Computed values

| Compound | Symmetry | Case | Functional | Remark | Isotropic ⁹¹Zr HFCC [MHz] |
|---|---|---|---|---|---|
| ordered Hf0.5Zr0.5O2 | Pc, no. 7 | Y_Hf–Al_Hf center, polar orthorhombic phase, Hf and Zr in alternate (001) planes, charge -1, spin 1/2, about C1 symmetry, nucleus: Zr with 7 O at 2.02 to 2.33 Å, 2.33 Å from the atom with the most spin | DFT-HSE06 | this charge is never the stable one; the isotropic part is numerically unsure by about 3 MHz; the isotropic part lacks core polarization | 5.36 |